Calculated properties

Calculations on Sr2MnSnO6 (I4/m) (+2.4% biaxial strain in the (001) plane, other dimensions held) with HSE06 yield a magnetization M of 0.30 Bohr magnetons per atom. With HSE03, we obtain for tetragonal MnPdCuGe2 (I-4m2, tetragonal) a magnetization M of 0.80 Bohr magnetons per atom. With PBEsol, we obtain for MoSe2 (Pa-3) a magnetization M of 0.62 Bohr magnetons per atom. With LDA+U+SOC, we obtain for tetragonal Sc2TiGaO (P4/mmm, tetragonal) a magnetization M of 0.17 Bohr magnetons per atom.